Simulation summary

Compound  Space group  Case  Method  Specific surface energy [J m⁻²]
A15 Nb3Ga  Pm-3n  (110) surface  DFT-PBEsol  2.30
R-phase BiFeO$_3$  -  (10-14)-oriented surface  r2SCAN+U  1.02
Co$_4$Pt  I4/m  (101)-oriented surface  DFT (r2SCAN)  2.25
Ta$_3$Sn  Pm-3n  (210)-oriented surface  DFT (r2SCAN)  2.24
MoGa$_2$  Fddd  (111)-oriented surface  r2SCAN+rVV10  1.81
DyPd₁₅Sn₄(112) surface  P4/mmm, no. 123  -  DFT (r2SCAN)  1.48
ordered PbZr$_{0.75}$Ti$_{0.25}$O$_3$  Pm  (010)-oriented surface  DFT (r2SCAN)  1.24
CuRuO$_4$  Pnc2  (112)-oriented surface  DFT (r2SCAN)  0.87
Cd$_5$OS$_4$  P2$_1$  (10-3)-oriented surface  r2SCAN+rVV10  0.59
Au$_7$Tl$_2$  R-3m  (11-23)-oriented surface  DFT (r2SCAN)  0.61
As16S17  P2  (10-1) surface  r2SCAN+rVV10  0.16
ordered Sr$_{0.5}$Ca$_{0.5}$CO$_3$  Pmc2$_1$  (102)-oriented surface  r2SCAN+rVV10  0.69
Mn$_2$FeGa$_3$  P4/mmm  (100)-oriented surface  DFT (r2SCAN)  1.46
β-Mo$_2$N  -  (105)-oriented surface  DFT (r2SCAN)  2.42
Mn$_3$Ir  P6$_3$/mmc  (20-21)-oriented surface  DFT (r2SCAN)  1.95
PtIn  C2/m  (101)-oriented surface  DFT (r2SCAN)  1.16